Within DFT-r2SCAN, SrTi₄(AsO₄)₆ [R-3] is found to have a field gradient Vzz (Sr) of -14.1 ×10²¹ V/m², a field gradient's asymmetry (Sr) of 0.00, a quadrupole coupling size (Sr) of 104 MHz, a highest NQR line (Sr) of 17.3 MHz, a field gradient Vzz (As) of 1.92 ×10²¹ V/m² and a field gradient's asymmetry (As) of 0.68.
C5H11Cl2O3V [P-1] was studied in r2SCAN+rVV10, where its electrons per atom (filled shells, V 3d) equals 3.1, its band centre from the valence band top (filled shells, V 3d) equals -3.05 eV, its electrons per atom (filled shells, H 1s) equals 0.7, its band centre from the valence band top (filled shells, H 1s) equals -4.38 eV, its electrons per atom (filled shells, C 2p) equals 3.0 and its band centre from the valence band top (filled shells, C 2p) equals -3.94 eV.
Pd₉Zn₂In [P4/mmm] was studied in DFT-r2SCAN, where its elastic constant (C11) equals 188 GPa, its elastic constant (C12) equals 152 GPa, its elastic constant (C13) equals 161 GPa, its elastic constant (C33) equals 180 GPa, its elastic constant (C44) equals 62.1 GPa and its elastic constant (C66) equals 55.4 GPa.
Mg₂FeO₄ [Cmmm] was studied in r2SCAN+U, where its elastic constant (C44) equals 95.9 GPa, its elastic constant (C55) equals 75.4 GPa and its elastic constant (C66) equals 90.7 GPa.